DFT results

At the r²SCAN level, Ni4SrSi (Pmma) shows a computed band gap of 0.00 eV. At the r²SCAN+rVV10 level, AgInZrTe4 (Cm) shows a net magnetic moment μ of 0.00 μB per atom.